DFT results

| formula | system | theory | remark | result |
|---|---|---|---|---|
| fcc Al(111) with a flat, clean surface | primitive surface cell | PBEsol + Boltzmann transport | the same calculation in r2SCAN missed its lab check | diffuseness 1 - p of electron scattering (share of drift momentum lost, 0 if specular) 0.486; added resistivity times thickness per surface of a thick film 4.34 μΩ cm nm; diffuseness 1 - p of electron scattering (share of drift momentum lost, 0 if specular) (before relaxation) 0.485; added resistivity times thickness per surface of a thick film (if it were fully diffuse) 8.93 μΩ cm nm |
| aluminum-terminated (110) face of theta-phase CuAl2 after adsorption of one hydrogen atom per cell | cut with its top layer 1.35 Å above the next (Al) layer, termination variant 1, 163 Å² surface cell | r2SCAN + Boltzmann transport | this method missed its lab check on pure metals | diffuseness 1 - p of electron scattering (share of drift momentum lost, 0 if specular) 0.440; added resistivity times thickness per surface of a thick film (averaged over current directions) 5.77 μΩ cm nm; added resistivity times thickness per surface of a thick film (current along [001]) 4.66 μΩ cm nm; added resistivity times thickness per surface of a thick film (current along [1-10]) 6.89 μΩ cm nm; diffuse-scattering cross-section per defect 8.9 Å²; rise in resistivity times thickness over the clean surface's, scaled to one defect per nm² 1.16 μΩ cm nm |
| A15-type Mo3Si(100) with mixed Mo/Si termination and a single Cl adatom per supercell | slab cell with in-plane area A = 95 Å^2 | LAK + Boltzmann transport | the same calculation in r2SCAN missed its lab check on pure metals | diffuseness 1 - p of electron scattering (share of drift momentum lost, 0 if specular) 0.325; added resistivity times thickness per surface of a thick film (averaged over current directions) 6.55 μΩ cm nm; added resistivity times thickness per surface of a thick film (current along the less resistive of two perpendicular surface axes) 6.54 μΩ cm nm; added resistivity times thickness per surface of a thick film (current along the more resistive of two perpendicular surface axes) 6.57 μΩ cm nm; diffuse-scattering cross-section per defect 21.5 Å²; rise in resistivity times thickness over the clean surface's, scaled to one defect per nm² 4.33 μΩ cm nm |
| fluorite CoSi2(100) slab with 15.9 O atoms per nm² placed at random on its Si-terminated surface and then annealed | 2 structures sampled and averaged, surface repeat unit of 113 Å² | PBEsol + Boltzmann transport | the same calculation in r2SCAN missed its lab check on pure metals; the bare face reconstructs in this cell | diffuseness 1 - p of electron scattering (share of drift momentum lost, 0 if specular) 0.812; added resistivity times thickness per surface of a thick film 13.42 μΩ cm nm |
| (211) facet of body-centred cubic Mo with 8.2 F atoms per 100 Å² placed on it at random and then annealed | 2 structures sampled and averaged, surface repeat unit of 146 Å² | r2SCAN + Boltzmann transport | this method missed its lab check | diffuseness 1 - p of electron scattering (share of drift momentum lost, 0 if specular) 0.578; added resistivity times thickness per surface of a thick film (averaged over current directions) 6.63 μΩ cm nm; added resistivity times thickness per surface of a thick film (current along [1-1-1]) 5.89 μΩ cm nm; added resistivity times thickness per surface of a thick film (current along [01-1]) 7.36 μΩ cm nm |
| Al-terminated θ-CuAl2(110) under a thin melt-quenched SiOCH layer | layer of 53 atoms per nm², mean of 2 samples, cut with its top layer 1.35 Å above the next (Al) layer, termination variant 1, 163 Å² surface cell | r2SCAN + Boltzmann transport | this method missed its lab check on pure metals; a learned potential made the layer | diffuseness 1 - p of electron scattering (share of drift momentum lost, 0 if specular) 0.641; added resistivity times thickness per surface of a thick film (averaged over current directions) 8.40 μΩ cm nm; added resistivity times thickness per surface of a thick film (current along [001]) 7.57 μΩ cm nm; added resistivity times thickness per surface of a thick film (current along [1-10]) 9.22 μΩ cm nm |
| fcc Cu(111) with an ordered adlayer of one H atom per primitive surface cell | primitive surface cell | PBEsol + Boltzmann transport | the same calculation in r2SCAN missed its lab check; the layer's order was imposed; the layer has no moiré or disorder to scatter from | diffuseness 1 - p of electron scattering (share of drift momentum lost, 0 if specular) 0.199; added resistivity times thickness per surface of a thick film 2.30 μΩ cm nm |
| Pnma Rh2Si(010) under a thin melt-quenched TiN layer | layer coverage 45 nm⁻², mean over 2 configurations, surface supercell area 80 Å² | PBEsol + Boltzmann transport | the same calculation in r2SCAN missed its lab check on pure metals; a learned potential made the layer; so thin a layer can crystallize, which makes the result depend on the cell; a wider cell would probably scatter more | diffuseness 1 - p of electron scattering (share of drift momentum lost, 0 if specular) 0.658; added resistivity times thickness per surface of a thick film (averaged over current directions) 14.95 μΩ cm nm; added resistivity times thickness per surface of a thick film (current along [100]) 19.94 μΩ cm nm; added resistivity times thickness per surface of a thick film (current along [001]) 9.97 μΩ cm nm |
| aluminum-terminated CsCl-type RuAl(100) surface after adsorption of one nitrogen atom per cell | slab cell with in-plane area A = 142 Å^2 | LAK + Boltzmann transport | the same calculation in r2SCAN missed its lab check on pure metals; a wider cell would probably scatter more | diffuseness 1 - p of electron scattering (share of drift momentum lost, 0 if specular) 0.206; added resistivity times thickness per surface of a thick film 1.69 μΩ cm nm; diffuse-scattering cross-section per defect 27.2 Å²; rise in resistivity times thickness over the clean surface's, scaled to one defect per nm² 2.24 μΩ cm nm |
| atomically flat, clean C49 TiSi2 (010) surface with Si termination | cleavage plane chosen to leave the surface layer 1.99 Å above the adjacent (Ti) layer, primitive (1×1) cell | PBEsol + Boltzmann transport | the same calculation in r2SCAN missed its lab check on pure metals | diffuseness 1 - p of electron scattering (share of drift momentum lost, 0 if specular) 0.080; added resistivity times thickness per surface of a thick film (averaged over current directions) 1.91 μΩ cm nm; added resistivity times thickness per surface of a thick film (current along [100]) 3.17 μΩ cm nm; added resistivity times thickness per surface of a thick film (current along [001]) 0.65 μΩ cm nm; diffuseness 1 - p of electron scattering (share of drift momentum lost, 0 if specular) (before relaxation) 0.065; added resistivity times thickness per surface of a thick film (if it were fully diffuse) 23.99 μΩ cm nm |
| annealed Cl adlayer on MnP-type NiSi(010), randomly deposited, areal density 4.4 atoms/nm² | 2 structures sampled and averaged, surface repeat unit of 114 Å² | PBEsol + Boltzmann transport | the same calculation in r2SCAN missed its lab check on pure metals | diffuseness 1 - p of electron scattering (share of drift momentum lost, 0 if specular) 0.724; added resistivity times thickness per surface of a thick film (averaged over current directions) 15.74 μΩ cm nm; added resistivity times thickness per surface of a thick film (current along [100]) 12.08 μΩ cm nm; added resistivity times thickness per surface of a thick film (current along [001]) 19.40 μΩ cm nm |
| bcc W(110) with a flat, clean surface | primitive surface cell | r2SCAN + Boltzmann transport | this method missed its lab check | diffuseness 1 - p of electron scattering (share of drift momentum lost, 0 if specular) 0.043; added resistivity times thickness per surface of a thick film (averaged over current directions) 0.62 μΩ cm nm; added resistivity times thickness per surface of a thick film (current along [001]) 0.51 μΩ cm nm; added resistivity times thickness per surface of a thick film (current along [1-10]) 0.73 μΩ cm nm; diffuseness 1 - p of electron scattering (share of drift momentum lost, 0 if specular) (before relaxation) 0.047; added resistivity times thickness per surface of a thick film (if it were fully diffuse) 14.54 μΩ cm nm |
| D022 Al3Hf(112) with one adsorbed O atom per cell | slab cell with in-plane area A = 116 Å^2 | PBEsol + SOC + Boltzmann transport | the same calculation in r2SCAN missed its lab check on pure metals | diffuseness 1 - p of electron scattering (share of drift momentum lost, 0 if specular) 0.820; added resistivity times thickness per surface of a thick film (averaged over current directions) 21.93 μΩ cm nm; added resistivity times thickness per surface of a thick film (current along [11-1]) 25.25 μΩ cm nm; added resistivity times thickness per surface of a thick film (current along [1-10]) 18.61 μΩ cm nm; diffuse-scattering cross-section per defect 11.8 Å²; rise in resistivity times thickness over the clean surface's, scaled to one defect per nm² 3.16 μΩ cm nm |
| fluorite NiSi2(111) slab with 7.3 N atoms per nm² placed at random on its Si-terminated surface and then annealed | 2-sample average, termination cut with the top plane 0.78 Å above the next (Ni) plane, 151 Å² surface supercell | LAK + Boltzmann transport | the same calculation in r2SCAN missed its lab check on pure metals | diffuseness 1 - p of electron scattering (share of drift momentum lost, 0 if specular) 0.709; added resistivity times thickness per surface of a thick film 22.20 μΩ cm nm |
| C-covered hcp Ru(10-10), coverage of one C atom per surface cell | cut leaving the top layer 0.78 Å over the layer below, lateral cell area 92 Å² | LAK + Boltzmann transport | the same calculation in r2SCAN missed its lab check | diffuseness 1 - p of electron scattering (share of drift momentum lost, 0 if specular) 0.694; added resistivity times thickness per surface of a thick film (averaged over current directions) 4.69 μΩ cm nm; added resistivity times thickness per surface of a thick film (current along [1-210]) 5.78 μΩ cm nm; added resistivity times thickness per surface of a thick film (current along [0001]) 3.60 μΩ cm nm; diffuse-scattering cross-section per defect 21.9 Å²; rise in resistivity times thickness over the clean surface's, scaled to one defect per nm² 1.48 μΩ cm nm |
| L10 TiAl(111) with one adsorbed C atom per cell | 111 Å² surface cell | PBEsol + Boltzmann transport | the same calculation in r2SCAN missed its lab check on pure metals | diffuseness 1 - p of electron scattering (share of drift momentum lost, 0 if specular) 0.923; added resistivity times thickness per surface of a thick film (averaged over current directions) 16.40 μΩ cm nm; added resistivity times thickness per surface of a thick film (current along [1-10]) 12.65 μΩ cm nm; added resistivity times thickness per surface of a thick film (current along [11-2]) 20.15 μΩ cm nm; diffuse-scattering cross-section per defect 8.8 Å²; rise in resistivity times thickness over the clean surface's, scaled to one defect per nm² 1.55 μΩ cm nm |
| SiC-capped NiSi(010) in the MnP structure, thin cap generated by melt-quench | layer coverage 44 nm⁻², mean over 2 configurations, surface supercell area 114 Å² | LAK + Boltzmann transport | the same calculation in r2SCAN missed its lab check on pure metals; a learned potential made the layer | diffuseness 1 - p of electron scattering (share of drift momentum lost, 0 if specular) 0.912; added resistivity times thickness per surface of a thick film (averaged over current directions) 19.83 μΩ cm nm; added resistivity times thickness per surface of a thick film (current along [100]) 16.13 μΩ cm nm; added resistivity times thickness per surface of a thick film (current along [001]) 23.53 μΩ cm nm |
| Si-terminated MnP-type PtSi(001) with a flat, clean surface | cut with its top layer 0.98 Å above the next (Si) layer, primitive surface cell | LAK + Boltzmann transport | the same calculation in r2SCAN missed its lab check on pure metals | diffuseness 1 - p of electron scattering (share of drift momentum lost, 0 if specular) 0.199; added resistivity times thickness per surface of a thick film (averaged over current directions) 4.90 μΩ cm nm; added resistivity times thickness per surface of a thick film (current along [010]) 7.98 μΩ cm nm; added resistivity times thickness per surface of a thick film (current along [100]) 1.89 μΩ cm nm; diffuseness 1 - p of electron scattering (share of drift momentum lost, 0 if specular) (before relaxation) 0.149; added resistivity times thickness per surface of a thick film (if it were fully diffuse) 24.66 μΩ cm nm |
| RuSi(100)-Ru (CsCl prototype), flat clean surface | (1×1) surface cell | LAK + Boltzmann transport | the same calculation in r2SCAN missed its lab check on pure metals | diffuseness 1 - p of electron scattering (share of drift momentum lost, 0 if specular) 0.180; added resistivity times thickness per surface of a thick film 5.83 μΩ cm nm; diffuseness 1 - p of electron scattering (share of drift momentum lost, 0 if specular) (before relaxation) 0.089; added resistivity times thickness per surface of a thick film (if it were fully diffuse) 32.43 μΩ cm nm |
| fcc Rh(100) with 7.8 N atoms per nm², deposited at random and annealed | mean of 2 samples, 116 Å² surface cell | LAK + Boltzmann transport | the same calculation in r2SCAN missed its lab check | diffuseness 1 - p of electron scattering (share of drift momentum lost, 0 if specular) 0.768; added resistivity times thickness per surface of a thick film 5.07 μΩ cm nm |
| LuSi(110)-Si (CrB prototype), flat clean surface | cleavage plane chosen to leave the surface layer 0.60 Å above the adjacent (Si) layer, primitive (1×1) cell | LAK + Boltzmann transport | the same calculation in r2SCAN missed its lab check on pure metals | diffuseness 1 - p of electron scattering (share of drift momentum lost, 0 if specular) 0.646; added resistivity times thickness per surface of a thick film (averaged over current directions) 18.10 μΩ cm nm; added resistivity times thickness per surface of a thick film (current along [001]) 1.43 μΩ cm nm; added resistivity times thickness per surface of a thick film (current along [1-10]) 34.71 μΩ cm nm; diffuseness 1 - p of electron scattering (share of drift momentum lost, 0 if specular) (before relaxation) 0.645; added resistivity times thickness per surface of a thick film (if it were fully diffuse) 28.02 μΩ cm nm |
| P21/m AuAl(010) with 8.1 O atoms per nm², deposited at random and annealed | mean of 2 samples, 160 Å² surface cell, cell with β = 92° | r2SCAN + Boltzmann transport | this method missed its lab check on pure metals; a wider cell would probably scatter more | diffuseness 1 - p of electron scattering (share of drift momentum lost, 0 if specular) 0.692; added resistivity times thickness per surface of a thick film (averaged over current directions) 14.16 μΩ cm nm; added resistivity times thickness per surface of a thick film (current along [100]) 18.50 μΩ cm nm; added resistivity times thickness per surface of a thick film (current perpendicular to [100]) 9.84 μΩ cm nm |
| Os2Al3-type Os2Al3(110) with a flat, clean surface | (1×1) surface cell | LAK + Boltzmann transport | the same calculation in r2SCAN missed its lab check on pure metals | diffuseness 1 - p of electron scattering (share of drift momentum lost, 0 if specular) 0.299; added resistivity times thickness per surface of a thick film (averaged over current directions) 17.23 μΩ cm nm; added resistivity times thickness per surface of a thick film (current along [1-10]) 10.58 μΩ cm nm; added resistivity times thickness per surface of a thick film (current along [001]) 23.88 μΩ cm nm; diffuseness 1 - p of electron scattering (share of drift momentum lost, 0 if specular) (before relaxation) 0.253; added resistivity times thickness per surface of a thick film (if it were fully diffuse) 57.73 μΩ cm nm |
| fcc Cu(110) with a thin melt-quenched Ta overlayer | layer coverage 26 nm⁻², mean over 2 configurations, surface supercell area 108 Å² | PBEsol + Boltzmann transport | the same calculation in r2SCAN missed its lab check; a learned potential made the layer; so thin a layer can crystallize, which makes the result depend on the cell | diffuseness 1 - p of electron scattering (share of drift momentum lost, 0 if specular) 0.985; added resistivity times thickness per surface of a thick film (averaged over current directions) 12.91 μΩ cm nm; added resistivity times thickness per surface of a thick film (current along [1-10]) 12.73 μΩ cm nm; added resistivity times thickness per surface of a thick film (current along [001]) 13.09 μΩ cm nm |